* BF3 on the bare titanium (0001) surface, coverage 0.84 per nm², intact: vdW-DF2 (remark: at best metastable, as a reacted form is lower in r2SCAN+rVV10) shortest B-Ti bond length between adsorbate and surface 2.46 Å